Simulation summary

compound, space group, case, functional, remark, result
Cs₃Rh₂Cl₉, "P6₃/mmc, No. 194", -, "a photodiode's simulation (drift-diffusion, with HSE06's gap and AMSET on r2SCAN's bands)", "for evenly absorbed light, since the calculation absorbs none", PD bandwidth 0.09 GHz; saturation photocurrent density 22.4 A/cm²
Ca₂CdO₂Cl₂, "C2/m, No. 12", -, "a photodiode's simulation (drift-diffusion, with HSE06's gap and AMSET on r2SCAN's bands)", -, PD bandwidth 1.97 GHz; bandwidth-efficiency product 1.97 GHz; saturation photocurrent density 144.0 A/cm²; QE at 193 nm 100 %
As2O5, P21/c, -, "a photodiode's simulation (drift-diffusion, with HSE06's gap and AMSET on r2SCAN's bands)", -, PD bandwidth 17.21 GHz; bandwidth-efficiency product 17.21 GHz; saturation photocurrent density 1588.0 A/cm²; QE at 213 nm 100 %
TlSbO₃, "P6₃22, No. 182", -, "a photodiode's simulation (drift-diffusion, with HSE06's gap and AMSET on r2SCAN's bands)", -, PD bandwidth 2.42 GHz; bandwidth-efficiency product 2.42 GHz; saturation photocurrent density 255.4 A/cm²; QE at 266 nm 100 %
In₃As₂P, "Imm2, No. 44", "wavelength: 850, thickness: 1500, diameter: 30, bias: 3, gap: HSE06, bands: hse06", "a photodiode's simulation (drift-diffusion, with HSE06's gap and carriers and r2SCAN+rVV10's spectrum)", -, PD bandwidth 36.46 GHz; QE at 850 nm 100 %; bandwidth-efficiency product 36.40 GHz; saturation photocurrent density 4539.2 A/cm²
Bi₂ZrO₄F₂, "I4/mmm, No. 139", "wavelength: 248, thickness: 2000, diameter: 80, bias: 5, gap: HSE06, bands: semilocal", "a photodiode's simulation (drift-diffusion, with HSE06's gap and AMSET on r2SCAN's bands)", -, PD bandwidth 1.74 GHz; QE at 248 nm 100 %; bandwidth-efficiency product 1.74 GHz; saturation photocurrent density 820.4 A/cm²
Li2Cd(CN2)2, P-3m1, "wavelength: 248, thickness: 2000, diameter: 50, bias: 3, gap: HSE06, bands: semilocal", "a photodiode's simulation (drift-diffusion, with HSE06's gap and AMSET on r2SCAN's bands)", -, PD bandwidth 1.49 GHz; QE at 248 nm 100 %; bandwidth-efficiency product 1.49 GHz; saturation photocurrent density 106.2 A/cm²
BeIrSbSe2, Pca21, "wavelength: 430, thickness: 500, diameter: 20, bias: 1.2, gap: HSE06, bands: semilocal", "a photodiode's simulation (drift-diffusion, with HSE06's gap and AMSET on r2SCAN's bands)", -, PD bandwidth 28.07 GHz; QE at 430 nm 100 %; bandwidth-efficiency product 28.07 GHz; saturation photocurrent density 5537.4 A/cm²